First-principles data

| compound | system | method | remark | E_ads of the reactant (negative if bound) [eV] | relative energy of the product (separated reactants = 0) [eV] |
|---|---|---|---|---|---|
| Si(100)-(2×1):H with one H per dimer atom | etch step (*Si)2(*SiH)Si(OH) + H2O2(g) → (*Si)(*SiH)Si(OH)2 + *Si(OH) (H2O2 breaking the Si-Si back bond), supercell cross-section 1.18 nm² | rev-vdW-DF2//r²SCAN+rVV10 | not checked against measurements | -0.46 | -4.07 |